Calculated properties

monoclinic Au<sub>5</sub>Pt [C2/m], P = 4 GPa
functional: r2SCAN
unit-cell edge length a: 9.499 Å
unit-cell edge length b: 2.919 Å
lattice constant c: 7.985 Å
volumetric mass density: 19.52 g/cm^3
mean NN distance: 2.836 Å
smallest first-neighbour distance of platinum: 2.826 Å